First-principles data

Q: What does r2SCAN+rVV10 give for a shorted Hf0.5Zr0.5O2-based FeCAP (Pca21 phase, (001) orientation) with CoSi2(001) electrodes terminated by silicon (8 cation planes thick, ordered alloy, fluorite-type CoSi2 strained to fit the film, abrupt single-domain model, polarization counted from cubic fluorite, with 1/2 N added for each outermost cation at its top interface, polarized away from the top interface) (remark: not checked against measurements)?
A: The mean out-of-plane polar cation-anion offset in the bulk is 0.29 Å.